Calculated properties

| compound | space group | case | method | surface energy per unit area [J/m^2] |
|---|---|---|---|---|
| ScMg2Rh | I4/mmm | (101) surface, ending in half a plane of Mg over Sc | DFT (r2SCAN) | 1.3 |